With DFT-r2SCAN, we obtain for GaTi₄Zn₃ (Pmmm) a shear elastic modulus of 67 GPa and an elastic modulus of 169 GPa.